* vacant C site near the interface of SiO$_{2}$ on 4H-SiC(1$\bar{1}$00), 0.2 Å into the 4H-SiC from interface 1, at a site bonded to 1 O + 3 Si: r2SCAN (remark: one site in one model; shallow levels aren't counted; the defect moves or rebonds away from this site; its rebonding leaves an atom further out short of a bond) stable charge with the Fermi level at the VBM of 4H-SiC 1 e, stable charge with the Fermi level at the CBM of 4H-SiC 0.00 e